When TiNbCN (P4mm, tetragonal) is calculated with HSE06, the density of states within about 0.2 eV of the Fermi level is 0.347 states/eV per atom.
We ran WC on Hf2OS (P63/mmc, hexagonal) (cell parameters taken from Hf2CS) and found that its density of states within about 0.2 eV of the Fermi level is 0.797 states/eV per atom.
When Ca2Pt2Sn (Immm, orthorhombic) is calculated with AM05, the density of states within about 0.2 eV of the Fermi level is 0.515 states/eV per atom.
When CaLaIrIn (Amm2, orthorhombic) is calculated with r2SCAN, the density of states within about 0.2 eV of the Fermi level is 0.579 states/eV per atom, the mean Fermi velocity is 3.804 10⁵ m/s, the Drude plasma energy (mean over directions) is 3.282 eV and the resistivity times mean free path, ρλ (mean over directions) is 21.52 10⁻¹⁶ Ω m².
When SrTiSb (I4/mmm, tetragonal) (biaxially strained by -0.5% in the (110) plane) is calculated with r2SCAN, the density of states within about 0.2 eV of the Fermi level is 0.973 states/eV per atom, the energy relative to the unstrained cell is 0.499 meV/atom and the mean in-plane stress, positive in tension is -0.562 GPa.
When LiMoOsAl (F-43m) is calculated with PBEsol, the density of states within about 0.2 eV of the Fermi level is 0.130 states/eV per atom.
We ran TM on MoRu2Co (P4/mmm, tetragonal) and found that its density of states within about 0.2 eV of the Fermi level is 0.881 states/eV per atom and its mean Fermi velocity is 4.023 10⁵ m/s.
We ran vdW-DF-cx on SrAu3Ag2 (P6/mmm) and found that its density of states within about 0.2 eV of the Fermi level is 0.394 states/eV per atom.
When A15 V3Ge ([001] axis strained uniaxially by -1%) is calculated with r2SCAN, the density of states within about 0.2 eV of the Fermi level is 1.367 states/eV per atom, the energy relative to the unstrained cell is 0.278 meV/atom and the uniaxial stress, positive in tension is -1.566 GPa.
We ran r²SCAN+D3(BJ) on Pt3SeS3Te2 (P3m1, trigonal) (biaxially strained by -2.4% in the (0001) plane) and found that its density of states within about 0.2 eV of the Fermi level is 0.224 states/eV per atom, its energy relative to the unstrained cell is 12.34 meV/atom and its mean in-plane stress, positive in tension is -3.990 GPa.
When MgTi2Cu3 (P4/mmm, tetragonal) is calculated with r2SCAN, the density of states within about 0.2 eV of the Fermi level is 0.589 states/eV per atom, the spin polarisation near the Fermi level is 1.26 % and the largest spin moment on one atom is 0.630 μB.
When Zr4TiAg (P4/mmm, tetragonal) is calculated with PBEsol, the density of states within about 0.2 eV of the Fermi level is 1.144 states/eV per atom, the shear modulus (Hill average) is 35.97 GPa, the Young's modulus (Hill average) is 96.83 GPa, the elastic constant C11 is 153.7 GPa, the elastic constant C12 is 58.44 GPa and the elastic constant C13 is 96.08 GPa.
We ran vdW-DF2 on SnGe5Si2 (Cmm2, orthorhombic) (biaxially strained by +3% in the (001) plane) and found that its density of states within about 0.2 eV of the Fermi level is 0.077 states/eV per atom, its energy relative to the unstrained cell is 11.89 meV/atom and its mean in-plane stress, positive in tension is 2.361 GPa.
We ran r2SCAN on Ca2CuNi2 (Immm, orthorhombic) and found that its density of states within about 0.2 eV of the Fermi level is 0.477 states/eV per atom, its Drude plasma energy (mean over directions) is 3.857 eV and its resistivity times mean free path, ρλ (mean over directions) is 16.67 10⁻¹⁶ Ω m².
When YTaSb (P4/nmm, tetragonal) is calculated with vdW-DF3-opt1, the density of states within about 0.2 eV of the Fermi level is 0.510 states/eV per atom.
We ran r2SCAN on Ta5Mo (C2/m, monoclinic) (cell parameters taken from V5Mo) and found that its density of states within about 0.2 eV of the Fermi level is 0.815 states/eV per atom.